formula, space group, case, method, result
Tb7CoI12, R-3, at 300 kelvin, r2SCAN+rVV10, phonon thermal conductivity along the a axis 0.68 W/m-K; lattice thermal conductivity along [010] 0.68 W/m-K; phonon thermal conductivity parallel to c 0.69 W/m-K
SrCaSn, Pnma, at 300 kelvin, r²SCAN, κph 2.0 W/m-K; monoisotopic lattice thermal conductivity 2.0 W/m-K; κph with boundary scattering for 100 nm grains 1.5 W/m-K; lattice heat diffusivity 1.8 mm²/s; isochoric heat capacity Cv 1.15 MJ/(m³ K); anharmonic phonon linewidth as a percentage of phonon frequency (weighted by heat capacity) 1.3
Ba2YScS5, Cmc21, at 600 K, r2SCAN+rVV10, phonon thermal conductivity along the a axis 1.6 W/m-K; lattice thermal conductivity along [010] 1.1 W/m-K; phonon thermal conductivity parallel to c 0.83 W/m-K
MgFeCrO4, Imma, at 300 K, r2SCAN+U, phonon thermal conductivity along the a axis 31 W/m-K; lattice thermal conductivity along [010] 34 W/m-K; phonon thermal conductivity parallel to c 32 W/m-K
MgTa2O6, P321, at 600 K, r²SCAN, κph 3.7 W/m-K; monoisotopic lattice thermal conductivity 3.7 W/m-K; κph with boundary scattering for 100 nm grains 2.8 W/m-K; lattice heat diffusivity 1.1 mm²/s; isochoric heat capacity Cv 3.45 MJ/(m³ K); anharmonic phonon linewidth as a percentage of phonon frequency (weighted by heat capacity) 3.7
strontium indium sulfide (SrIn2S4), Cccm, at 600 kelvin, r2SCAN+rVV10, κph 1.4 W/m-K; monoisotopic lattice thermal conductivity 1.4 W/m-K; κph with boundary scattering for 100 nm grains 1.1 W/m-K; lattice heat diffusivity 0.87 mm²/s; isochoric heat capacity Cv 1.58 MJ/(m³ K); anharmonic phonon linewidth as a percentage of phonon frequency (weighted by heat capacity) 5.3
InSeS, P2_1/c, at 300 kelvin, r2SCAN+rVV10, κph 2.1 W/m-K; monoisotopic lattice thermal conductivity 2.1 W/m-K; κph with boundary scattering for 100 nm grains 1.5 W/m-K; lattice heat diffusivity 1.4 mm²/s; isochoric heat capacity Cv 1.50 MJ/(m³ K); anharmonic phonon linewidth as a percentage of phonon frequency (weighted by heat capacity) 2.7
Ba7Cl2F12, P-6, at 300 kelvin, r²SCAN, κph 1.1 W/m-K; monoisotopic lattice thermal conductivity 1.1 W/m-K; κph with boundary scattering for 100 nm grains 0.94 W/m-K; lattice heat diffusivity 0.55 mm²/s; isochoric heat capacity Cv 1.99 MJ/(m³ K); anharmonic phonon linewidth as a percentage of phonon frequency (weighted by heat capacity) 5.2